Computed values

r²SCAN run on BaIrSn (C2/m, #12) finished: optical reflectivity R at 450 nm = 42 %, optical reflectivity R at 550 nm = 45 %, optical reflectivity R at 633 nm = 46 %, optical reflectivity R at 650 nm = 46 %
r²SCAN run on K2PrZr(PO4)3 (P2_13, #198) finished: mean Bader basin volume V_Bader of K = 21.6 Å3, mean Bader basin volume V_Bader of Pr = 18.1 Å3, mean Bader basin volume V_Bader of Zr = 10.1 Å3, mean Bader basin volume V_Bader of P = 2.8 Å3, mean Bader basin volume V_Bader of O = 17.6 Å3
r²SCAN run on Sr2MgAl3Ge4 (P-4m2, #115) finished: mean Bader basin volume V_Bader of Sr = 19.9 Å3, mean Bader basin volume V_Bader of Mg = 7.3 Å3, mean Bader basin volume V_Bader of Al = 12.3 Å3, mean Bader basin volume V_Bader of Ge = 34.6 Å3
r²SCAN run on Au6Sn2Bi (C2/c, #15) finished: gold 5d density of states at the Fermi energy per eV per gold atom = 0.086, tin 5s density of states at the Fermi energy per eV per tin atom = 0.083, tin 5p density of states at the Fermi energy per eV per tin atom = 0.48, bismuth 6s density of states at the Fermi energy per eV per bismuth atom = 0.027, bismuth 6p density of states at the Fermi energy per eV per bismuth atom = 0.55
r²SCAN run on Sc2HfRu2 (Cmmm, #65) finished: reflectance dip wavelength = 460 nm, R at the reflectance dip = 41 %
r²SCAN shifted to the HSE06 gap run on Zn2VO3(PO4) (Cm, #8) finished: direct optical absorption onset E_onset at 1 μm⁻¹ = 4.08 eV, calculated absorption onset energy minus bandgap = 0.16 eV, direct optical absorption onset E_onset at 10 μm⁻¹ = 4.28 eV, α at 589 nm (direct transitions only) = 0.00 per μm, maximum theoretical PV efficiency for a 0.5-micrometer-thick absorber (direct absorption only) = 0.0 %
r²SCAN run on Hf4TaFe5 (P4/mmm, #123) finished: shortest Ta–Fe bond length = 2.64 angstrom, shortest Hf–Fe bond length = 2.69 angstrom
r²SCAN+rVV10 run on Bi4As3Se (Pm, #6) finished: mean Bader basin volume V_Bader of Bi = 27.4 Å3, mean Bader basin volume V_Bader of As = 27.5 Å3, mean Bader basin volume V_Bader of Se = 29.3 Å3